{"formula": "NdSrBaSbO6", "sg": "F-43m, No. 216", "xc": "DFT (r2SCAN)", "remark": "4f moments left out", "net magnetic moment μ [μB per atom]": 0.00}
{"formula": "InAgTm2", "sg": "P4/mmm, No. 123", "xc": "DFT (r2SCAN)", "bulk modulus K [GPa]": 73}